Simulation summary

compound; case; theory; remark; C_Q (e²qQ/h) of ¹¹⁵In [MHz]
low-density a-InGaZnO₄ model with ρ = 4.75 g·cm⁻³; "In atom (bonded to 5 O; 2.76 Å from the defect) at interstitial H (charge +1; as a hydroxyl; nearest metals In at 2.6 Å, In at 2.6 Å, Zn at 2.8 Å, In at 2.8 Å and Zn at 3.0 Å)"; HSE06 on r2SCAN geometries; "such values missed their lab check, which had only other elements; a learned potential made the glass"; -149